First-principles data

## ordered In0.75Ga0.25N (space group P-43m, cubic), +2.4% biaxial strain in the (110) plane
GFN1-xTB (tight binding) results
strain energy per atom: 8.050 meV per atom
average in-plane normal stress (+ tensile, − compressive): 3.274 GPa

## Mg2Dy3Mn13 (space group C2/m, monoclinic)
PBE results
a: 8.847 Å
cell parameter along the b axis: 5.176 Å
length of lattice vector c: 12.39 Å
β angle of the conventional unit cell: 102.9 deg

## 4H-Ge, +2.4% biaxial strain in the (0001) plane
HSE06 results
calculated VBM–CBM gap: 0.00 eV

## Ag2PtSn (space group F-43m, cubic)
optB88-vdW results
DOS near E_F (about ±0.2 eV): 0.353 states/eV per atom
Fermi velocity averaged over the Fermi surface: 9.334 10⁵ m/s

## Ta2Mo2Ge3Si5 (space group Amm2, orthorhombic)
r2SCAN results
average volume per atom: 14.6 A^3/atom

## CsW3O9 (space group P6/mmm, hexagonal), at 7.5 GPa
PBEsol results
DOS near E_F (about ±0.4 eV): 0.115 states/eV per atom

## Pt2SnTe6 (space group P-3m1, trigonal), -2% uniaxial strain along [1-100]
r2SCAN+D3(BJ) results
DOS near E_F (about ±0.2 eV): 0.430 states/eV per atom

## ordered Al0.25Ga0.75P (space group P-43m, cubic), -1.5% biaxial strain in the (001) plane
PBEsol results
remark: without LO-TO splitting
top zone-centre optical mode: 442 1/cm